crystal & space group & method & bulk elastic modulus [GPa] \\
\hline
Sn3Pt12Ti & P4/mmm & r2SCAN & 228 \\
MnCu2Al3 & P4/mmm & r2SCAN & 127 \\
AuCuCa2As2 & P-6m2 & r2SCAN & 69 \\
Zn4CuPdLa2 & Amm2 & r2SCAN & 76 \\
Ir5La2B4 & Fmmm & r2SCAN & 218 \\
cubic Laves phase Mg2La & - & r2SCAN & 37 \\
Pd5SbSe2 & I4/mmm & r²SCAN+rVV10 & 48 \\
Ga3Au2Y3 & Cmcm & r2SCAN & 91 \\
IrCa3C4 & C2/m & r2SCAN & 74 \\
Pd6Ca5P6 & Pmma & r2SCAN & 97 \\
Pt3RhNb4 & P4/mmm & r2SCAN & 246 \\
BiPtPd4 & C2/m & r2SCAN & 166 \\
SnSrTe2 & R-3m & r²SCAN+rVV10 & 40 \\
(CH6N3)(BF4) & R3m & r²SCAN+rVV10 & 22 \\
C16H10Br2F4N6O2 & P-1 & r²SCAN+rVV10 & 15 \\
TlC3ON3 & C2/c & r2SCAN & 13 \\
Zr3C2 & R-3m & r2SCAN & 143 \\
PrNaSe2 & R-3m & r²SCAN+rVV10 & 40 \\
Cu3TiHf & P4/nmm & r2SCAN & 147 \\
Au5La4Sr & P4/mmm & r2SCAN & 64 \\
Zn4IrY5 & P4/mmm & r2SCAN & 75 \\
VTa4Ge3 & I4/mcm & r2SCAN & 202 \\
GaZnLa2 & P4/mmm & r2SCAN & 50 \\
Zr4NiCu & P4/mcc & r2SCAN & 117 \\